{"formula": "4H-SiC", "case": "beryllium replacing silicon adjacent to magnesium replacing silicon (BeSi–MgSi), 4H polytype, charge -1, spin 1/2, on the hexagonal site of Si and the hexagonal site of Si, about C1 symmetry, nucleus: Be with 3 C at 1.78 to 1.82 Å, part of the defect, 3.61 Å from the atom with the most spin", "xc": "r²SCAN on HSE06 geometries", "remark": "may be spin-contaminated", "isotropic hyperfine coupling constant for ⁹Be [MHz]": 0.03, "axial component b of the beryllium-9 hyperfine tensor (A∥ = A_iso + 2b) [MHz]": 0.55, "⁹Be nuclear quadrupolar coupling constant C_Q [MHz]": 1.35, "spin density integrated over the atom's Voronoi cell [electrons]": -0.016}
{"formula": "C", "sg": "Fd-3m", "case": "Be on C's site next to Sn on C's site, charge +1, spin 1/2, about Cs symmetry, nucleus: Be with 6 C at 1.67 to 1.85 Å and 1 Sn at 2.08 Å, part of the defect, 3.55 Å from the atom with the most spin", "xc": "DD-PBE0 on HSE06 geometries", "isotropic hyperfine coupling constant for ⁹Be [MHz]": 0.91, "axial component b of the beryllium-9 hyperfine tensor (A∥ = A_iso + 2b) [MHz]": -0.91, "⁹Be nuclear quadrupolar coupling constant C_Q [MHz]": 1.24, "spin density integrated over the atom's Voronoi cell [electrons]": 0.022}